First-principles data

Formula  Space group  Theory  Calculated band gap [eV]
ordered CdS₀.₅Se₀.₅  #156  r2SCANh  1.76